DFT results

At the r2SCAN level, Cr2Te3(0001) surface [P-31c] shows a work function of 4.68 eV. At the r2SCAN level, the (310) surface of Ti4MnC5 [I4/m] shows a work function of 4.43 eV.